YAg2ScSe4 (P2/m) by DFT-r2SCAN -> average Bader charge of Ag 0.45 e, average Bader charge of Y 1.95 e, average Bader charge of Sc 1.82 e, average Bader charge of Se -1.17 e
La3PdSn3Ge2 (P-62m) by DFT-r2SCAN -> average Bader charge of La 1.42 e, average Bader charge of Pd -0.86 e, average Bader charge of Sn -0.33 e, average Bader charge of Ge -1.20 e
ordered Sr0.75Ca0.25SnO3 (Pm) by DFT-r2SCAN -> average Bader charge of Sr 1.62 e, average Bader charge of Ca 1.62 e, average Bader charge of Sn 2.58 e, average Bader charge of O -1.40 e
NiZrTe2 (Cmce) by r2SCAN+rVV10 -> average Bader charge of Ni -0.32 e, average Bader charge of Zr 1.58 e, average Bader charge of Te -0.63 e
Rb4CaBr6 (R-3c) by r2SCAN+rVV10 -> average Bader charge of Rb 0.85 e, average Bader charge of Ca 1.55 e, average Bader charge of Br -0.82 e
C16H34N6O4S2 (P-1) by r2SCAN+rVV10 -> average Bader charge of C 0.43 e, average Bader charge of H 0.12 e, average Bader charge of O -1.13 e, average Bader charge of N -1.02 e, average Bader charge of S -0.13 e
Li2MnPuSe4 (P2/m) by DFT-r2SCAN -> average Bader charge of Li 0.90 e, average Bader charge of Mn 1.21 e, average Bader charge of Pu 1.80 e, average Bader charge of Se -1.20 e
ZrBrCl2 (Amm2) by r2SCAN+rVV10 -> average Bader charge of Zr 1.94 e, average Bader charge of Br -0.59 e, average Bader charge of Cl -0.68 e
HfMn6Sn6 (P6/mmm) by DFT-r2SCAN -> average Bader charge of Hf 1.34 e, average Bader charge of Mn 0.29 e, average Bader charge of Sn -0.51 e
Hf12TiN7 (R-3) by DFT-r2SCAN -> average Bader charge of Hf 1.02 e, average Bader charge of Ti 1.77 e, average Bader charge of N -2.00 e
Ti3CoAu (Cmcm) by DFT-r2SCAN -> average Bader charge of Ti 1.13 e, average Bader charge of Co -1.51 e, average Bader charge of Au -1.88 e
K3NpZr2S6 (C2/m) by DFT-r2SCAN -> average Bader charge of K 0.79 e, average Bader charge of Np 1.82 e, average Bader charge of Zr 1.98 e, average Bader charge of S -1.36 e
MgIn11 (P4/mmm) by DFT-r2SCAN -> average Bader charge of Mg 1.42 e, average Bader charge of In -0.13 e
Os2Al3 (I4/mmm) by DFT-r2SCAN -> average Bader charge of Os -3.19 e, average Bader charge of Al 2.13 e
AuSe6Br2 (P-1) by r2SCAN+rVV10 -> average Bader charge of Au 0.32 e, average Bader charge of Se 0.08 e, average Bader charge of Br -0.41 e
Cs2AcUS4 (P2/m) by r2SCAN+rVV10 -> average Bader charge of Cs 0.78 e, average Bader charge of Ac 2.04 e, average Bader charge of U 1.95 e, average Bader charge of S -1.39 e